Simulation summary

We ran hybrid DFT (HSE06) on a (3 1 1)-oriented half-Heusler DyPtSb surface (terminated by a half-occupied layer of Dy, with Pt beneath, from the bulk band edges) (remark: 4f levels left out) and found that its conduction band minimum below the vacuum level is 2.77 eV.
When a (10-10)-oriented Gd3CdAlS7 surface in P6_3 (terminated by a half-occupied layer of Cd, with S beneath, from the bulk band edges) is calculated with hybrid DFT (HSE06), the conduction band minimum below the vacuum level is 2.53 eV.
We ran hybrid DFT (HSE06) on a (2 1 0)-oriented cubic perovskite cesium cadmium fluoride surface in Pm-3m (terminated by F (out of CdF2), with Cs (out of CsF) and CdF2 beneath, from the bulk band edges) and found that its conduction band minimum below the vacuum level is 2.67 eV.
We ran hybrid DFT (HSE06) on a (2 0 1) slab of johachidolite (CaAlB3O7) (O-terminated, with 2 B, a half-occupied layer of Ca, 2 O and 2 O beneath, from the bulk band edges) and found that its conduction band minimum below the vacuum level is 0.24 eV.
We ran DFT (r2SCAN) on a (1 1 0)-oriented Cu2ZnSiSe3S surface in Cm (terminated by a half-occupied layer of Zn, with Se beneath, from the bulk band edges) and found that its conduction band minimum below the vacuum level is 3.97 eV.
We ran r2SCAN+rVV10 on the (100) surface of AgNbO(SeO3)2 in Cmcm (ending in Se over O, from the bulk band edges) and found that its conduction band minimum below the vacuum level is 3.27 eV.
We ran DFT (r2SCAN) on a (0 1 0)-oriented LuRu3O9 surface in P2_1/m (terminated by LuO2.5 (out of LuO3), with 2 O beneath, from the bulk band edges) and found that its conduction band minimum below the vacuum level is 4.75 eV.
When a (1 1 2)-oriented Si2BAs surface in I-42d (Si-terminated, with Si and BAs beneath, from the bulk band edges) is calculated with hybrid DFT (HSE06), the conduction band minimum below the vacuum level is 4.85 eV.
We ran DFT (r2SCAN) on the (110) surface of Ge7Si25 in P1 (ending in Ge2Si6 over 8 Si, from the bulk band edges) and found that its conduction band minimum below the vacuum level is 4.21 eV.
We ran DFT (r2SCAN) on a (1 1 -1)-oriented Sr2(O2)F2 surface in C2/m (F-terminated, with O beneath, from the bulk band edges) and found that its conduction band minimum below the vacuum level is 1.21 eV.
We ran r2SCAN+U+rVV10 on a (1 0 0)-oriented FeNF2 surface in C2/m (terminated by 2 F, with 2 Fe beneath, from the bulk band edges) and found that its conduction band minimum below the vacuum level is 3.03 eV.
When a (0 1 0)-oriented CuSnF6 surface in P-1 (F-terminated, with 2 F beneath, from the bulk band edges) is calculated with hybrid DFT (HSE06), the conduction band minimum below the vacuum level is 5.89 eV.
We ran r2SCAN+rVV10 on a (11-20) slab of Cs3Tl2Cl9 (cesium nonachlorodithallate(III)) in R-3c (terminated by 2 Cl, with 2 Cs beneath, from the bulk band edges) and found that its conduction band minimum below the vacuum level is 4.14 eV.
We ran hybrid DFT (HSE06) on the (102) surface of BaCdSbF in P4/nmm (ending in CdF over Sb, from the bulk band edges) and found that its conduction band minimum below the vacuum level is 2.84 eV.
We ran DFT (r2SCAN) on a (0 1 0) slab of CuPO3F (copper monofluorophosphate) in P-1 (terminated by a half-occupied layer of O, with CuO, F, P, O, a half-occupied layer of O and F beneath, from the bulk band edges) and found that its conduction band minimum below the vacuum level is 5.86 eV.
We ran r2SCAN+rVV10 on a (1 0 0)-oriented Ba2SrSb2 surface in P2_1/c (Ba-terminated, with Sb beneath, from the bulk band edges) and found that its conduction band minimum below the vacuum level is 2.06 eV.
We ran hybrid DFT (HSE06) on a (0 1 1)-oriented Na3GeTe3 surface in P2_1/c (Na-terminated, with Na beneath, from the bulk band edges) and found that its conduction band minimum below the vacuum level is 2.42 eV.
We ran DFT (r2SCAN) on the (10-10) surface of Ca5P3H in P63/mcm (ending in P over Ca, from the bulk band edges) and found that its conduction band minimum below the vacuum level is 3.11 eV.
When a (0 0 1)-oriented ordered Mg0.2Hg0.4Cd0.4Se surface in I-4m2 (terminated by a half-occupied layer of Hg, with Se and Cd beneath, from the bulk band edges) is calculated with r2SCAN+rVV10, the conduction band minimum below the vacuum level is 5.06 eV.
We ran r2SCAN+U on a (0 1 0)-oriented V4OF11 surface in P1 (terminated by 2 F, with V2F2 beneath, from the bulk band edges) and found that its conduction band minimum below the vacuum level is 5.98 eV.
When a (0 0 1)-oriented RbTiBr3 surface in P-1 (RbBr-terminated, with 2 Br beneath, from the bulk band edges) is calculated with hybrid DFT (HSE06), the conduction band minimum below the vacuum level is 1.59 eV.
When the (10-11) surface of Co2Sn3Te3 in R-3 (ending in half a plane of Sn2Te2 over SnTe2, from the bulk band edges) is calculated with DFT (r2SCAN), the conduction band minimum below the vacuum level is 4.17 eV.
When a (0 1 0)-oriented C10H13O11Pr surface in P-1 (terminated by 2 H (out of H3O), with HO (out of H3O) and CH3 beneath, from the bulk band edges) is calculated with hybrid DFT (HSE06) (remark: 4f levels left out), the conduction band minimum below the vacuum level is 2.29 eV.
We ran r2SCAN+rVV10 on a (1 1 0)-oriented CsHg5Cl11 surface in C2/m (Cl-terminated, with HgCl beneath, from the bulk band edges) and found that its conduction band minimum below the vacuum level is 4.50 eV.